Calculated properties

r²SCAN predicts that ScFe6Sn6 [P6/mmm] has a product of resistivity and electron mean free path along the least favourable axis of 28.3 ×10⁻¹⁶ Ω m². r²SCAN predicts that Ga2Ni3Te2 [R-3m] has a D(EF) of 0.47 per eV per atom. r²SCAN gives Sn3InBa2 [Fmmm] a product of resistivity and electron mean free path along the least favourable axis of 64.1 ×10⁻¹⁶ Ω m². r²SCAN gives Li5SnAs3 [C2/c] a CIE L* of 59, an a* (CIELAB colour) of 0.00, a CIE b* of 2 and a metric chroma C*ab of 2. r2SCAN+rVV10 gives chalcostibite CuSbS2 [Pnma] a Vzz(Cu) of -0.76 ×10²¹ V/m², a η of the EFG at Cu of 0.67, a size of the Cu NMR quadrupolar coupling CQ of 4.02 MHz, a highest nuclear quadrupole resonance frequency of copper of 2.15 MHz, a Vzz(Sb) of -24.5 ×10²¹ V/m² and a η of the EFG at Sb of 0.11. r2SCAN + SOC predicts that C13H5F5O2 [P21] has an electronic band gap at the r2SCAN+SOC level of 2.22 eV. r2SCAN+rVV10 predicts that kalicinite (KHCO3) has a band-gap shift per unit pressure of 166 meV/GPa, a computed bandgap volume deformation potential αV of -4.42 eV, a computed rate of change of the minimum vertical gap with the natural logarithm of volume of -4.42 eV and an incompressibility K of 26.7 GPa. r²SCAN gives CdNiIO6 [P-31c] a net magnetic moment μ of 0.00 μB/atom. r2SCAN+U+rVV10 gives CrHP2O7·7H2O [P-1] a convex hull distance ΔE_hull of 0.0 meV atom⁻¹ and a theoretical density of 2.15 g/cm3. r²SCAN predicts that Er2S3 [P21/m] has a number of 5d electrons per erbium atom in filled states of 1.8, a number of 3p electrons per sulfur atom in filled states of 4.7 and a VBM-referenced center of mass of the occupied S 3p partial DOS of -2.29 eV. r²SCAN gives Ta2Nb5Al [I4/mmm] a D(EF) of 1.18 per eV per atom. r2SCAN+rVV10 predicts that Sn5Te6 [C2/m] has a CIE L* of 82, an a* (CIELAB colour) of 6, a CIE b* of 1 and a metric chroma C*ab of 6.